{"formula": "KLi2PS4", "sg": "I-42m", "xc": "hybrid DFT (HSE06)", "ΔH_f [eV atom⁻¹]": -1.08}
{"formula": "Al3As2Sb", "sg": "No. 119", "xc": "PET-OMat-S (machine-learned potential)", "ΔH_f [eV atom⁻¹]": -0.34}
{"formula": "NaBa2CsCl6", "sg": "R3", "xc": "BLYP", "ΔH_f [eV atom⁻¹]": -2.54}
{"formula": "AgCa3", "sg": "No. 221", "xc": "vdW-DF3-opt1", "ΔH_f [eV atom⁻¹]": -0.07}
{"formula": "Sc2LaH3At6", "sg": "No. 8", "xc": "PET-MAD-S 1.6+D3(BJ) (machine-learned potential)", "ΔH_f [eV atom⁻¹]": -1.14}
{"formula": "Al4Co3Rh", "sg": "No. 123", "xc": "hybrid DFT (HSE06)", "ΔH_f [eV atom⁻¹]": -0.67}
{"formula": "ZrPS", "sg": "No. 129", "xc": "DFT (r2SCAN)", "ΔH_f [eV atom⁻¹]": -1.42}
{"formula": "K2TlGaSe6", "sg": "Cm", "xc": "DFT (LDA)", "ΔH_f [eV atom⁻¹]": -0.49}
{"formula": "Bi2In4Ca", "sg": "No. 12", "xc": "PET-MAD-S 1.6 (machine-learned potential)", "ΔH_f [eV atom⁻¹]": -0.21}
{"formula": "VZrC2", "sg": "No. 194", "xc": "DFT (r2SCAN)", "ΔH_f [eV atom⁻¹]": -0.69}
{"formula": "NbAlCo4", "sg": "F-43m", "xc": "RPA@PBEsol", "remark": "doubtful: it includes the strain energy of another functional's geometry", "ΔH_f [eV atom⁻¹]": -0.14}
{"formula": "Hg4CdTe5", "sg": "No. 44", "xc": "BLYP", "remark": "doubtful: it includes the strain energy of another functional's geometry", "ΔH_f [eV atom⁻¹]": -0.24}